Calculated properties

Within DFT-r2SCAN, CoCuSb [P4/nmm] is found to have a permittivity at 633 nm (ε1) of 2.9 and a permittivity at 633 nm (ε2) of 15.